Sc2CF2 MXene was studied in hybrid DFT (HSE06), where its elastic tensor component C44 equals 20.34 GPa, its Hill-averaged Poisson ratio equals 0.171, its v_L (polycrystal) equals 5.357 km s⁻¹, its v_t (polycrystal) equals 3.374 km s⁻¹ and its Debye temperature from elastic constants equals 466.6 K.
Within DFT (LDA), the (101) surface plane of Ir3Sc2Y (space group P4/mmm, tetragonal) (12.3 Å thick film) is found to have a computed E_gap of 0.00 eV.
Within EAM (force field), the (110) surface of Ta8Co (space group I4/mmm) (6.8 Å film) is found to have a surface energy γ of 2.06 J m⁻².
Within r²SCAN+rVV10, a neutral K interstitial in K2Mn3S4 (space group P2/c) (36-atom cell) (remark: not the ground state) is found to have a total spin magnetic moment of the cell of 59 Bohr magnetons and a largest local magnetic moment (spin contribution) of 4.337 Bohr magnetons.
Within DFT (PBEsol), neutral vanadium on the Nb site in Mo5V5Nb2 (space group C2/m, monoclinic) (36-atom supercell) is found to have a density of electronic states g(E) within roughly 0.4 eV on either side of the Fermi level of 0.936 states/eV per atom.
Within rSCAN, CrRbSe2 (space group P-3m1, trigonal) is found to have a magnetization M of 0.75 μ_B/atom.
A neutral Sn vacancy (next to 6 Te) in Sn3Ge3STe5 (space group P1) (24-atom cell, from the pure elements) was studied in SevenNet-l3i5 (machine-learned potential) (remark: doubtful), where its E_f equals 0.71 eV.
Within DFT (LDA), Li2SeI6 (space group R-3) is found to have a direction-averaged hole mass m_h (harmonic mean) of 0.700 m₀.